DFT results

[PET-MAD-S 1.6 (machine-learned potential)] Ag1 F2 Li1 (100) surface (Pmn2_1), 9.4 Å slab: surface energy γ = 0.44 J/m2
[PBE] Cd1 Sn1 Te3 (11-20) surface (R3m), 6.5 Å slab: surface energy γ = 0.20 J/m2
[WC] B1 calcium sulfide (110) surface, 10.0 Å slab (remark: doubtful: it includes the strain energy of another functional's geometry): surface energy γ = 1.02 J/m2
[r²SCAN] C6 Ta5 Zr1 (100) surface (C2/m), 4.8 Å slab (remark: doubtful: it includes the strain energy of another functional's geometry): surface energy γ = 3.84 J/m2
[PBEsol] Co1 Mn2 Ni1 (110) surface (P4/mmm), 8.1 Å slab: surface energy γ = 2.45 J/m2
[PET-MAD-S 1.6 (machine-learned potential)] Ba2 Ca1 F6 (11-20) surface (P-3m1), 6.3 Å slab: surface energy γ = 0.51 J/m2
[LDA] hexagonal sodium bismuthide (0001) surface (P6_3/mmc), 4.8 Å slab: surface energy γ = 0.37 J/m2
[PET-MAD-S 1.6 (machine-learned potential)] Cd1 Hf4 Pt1 (100) surface (C2/m), 17.3 Å slab: surface energy γ = 2.63 J/m2
[r²SCAN] alpha-cristobalite silica (001) surface (P4_12_12), 10.6 Å slab (remark: doubtful: it includes the strain energy of another functional's geometry): surface energy γ = 2.16 J/m2 [experimental value: SiO2 (amorphous): mean surface energy = 0.26 J/m² (296 K, total surface energy (enthalpy), heat of solution)]
[PBEsol] In1 Lu1 O3 (0001) surface (R-3), 9.8 Å slab: surface energy γ = 1.66 J/m2
[WC] zinc metasilicate (001) surface (C2/m), 16.6 Å slab (remark: doubtful: it includes the strain energy of another functional's geometry): surface energy γ = 0.87 J/m2
[r²SCAN] Al2 Co1 Ni1 (001) surface (P2_1), 13.7 Å slab (remark: doubtful: it includes the strain energy of another functional's geometry): surface energy γ = 2.71 J/m2
[PBEsol] In2 Li1 Ru1 (110) surface (Fm-3m), 9.1 Å slab: surface energy γ = 1.07 J/m2
[PET-OMat-S (machine-learned potential)] TiCrP (P-62m), (10-10) surface, 22.2 Å film: surface energy γ = 2.36 J/m2
[PBEsol] Ba1 Hg1 Pb1 (001) surface (C2/m), 6.1 Å slab: surface energy γ = 0.46 J/m2
[MACE-MPA-0+D3(BJ) (machine-learned potential)] ordered SrHf0.5Zr0.5O3 (100) surface (I4/m), 11.5 Å slab: surface energy γ = 1.42 J/m2
[r2SCAN+rVV10] Ni1 Ru1 Si2 (100) surface (Pmn2_1), 6.0 Å slab (remark: doubtful: it includes the strain energy of another functional's geometry): surface energy γ = 2.42 J/m2
[PBE] Al1 Cd1 In1 O4 (11-20) surface (R3m), 6.6 Å slab (remark: doubtful: it includes the strain energy of another functional's geometry): surface energy γ = 0.86 J/m2
[PBEsol] gray antimony (Sb), (0001) surface plane, 18.4 Å slab: surface energy γ = 0.29 J/m2
[SevenNet-l3i5 (machine-learned potential)] ScHf5 (P-62m), (10-10) surface, 19.1 Å film: surface energy γ = 1.46 J/m2
[r²SCAN] HfPtGe2 (Pmn21), (010) surface, 11.5 Å film: surface energy γ = 1.38 J/m2
[PBE] rhenium ditelluride (110) surface (Pa-3), 9.2 Å slab (remark: doubtful: it includes the strain energy of another functional's geometry): surface energy γ = 0.74 J/m2
[PBE] Al1 H6 La1 (11-20) surface (R-3m), 6.4 Å slab (remark: doubtful: it includes the strain energy of another functional's geometry): surface energy γ = 0.40 J/m2
[MACE-MPA-0 (machine-learned potential)] Ru2Si (Pnma), (001) surface, 3.7 Å film: surface energy γ = 2.44 J/m2